| crystal | symmetry | case | theory | result | observed |
|---|---|---|---|---|---|
| samarium cobalt boride SmCo₂B₂ | I4/mmm | - | LDA+U+SOC | electronic density of states near the Fermi level (within about 0.2 eV) 0.572 states/eV per atom; maximum local spin moment 5.016 μB; maximum absolute site-resolved orbital moment m_orb 3.229 μB | - |
| elemental phosphorus | P3̄m1 | nanosheet, 3-layer stack | TASK | calculated min. direct gap 2.197 eV | P (black phosphorus, Cmce): band gap 2.05 eV (monolayer, electronic (quasiparticle) gap, approximate) |